Q: What does PBEsol give for Co6NiPtSi8 (R3)?
A: The density of states within about 0.4 eV of the Fermi energy is 0.360 states/eV per atom.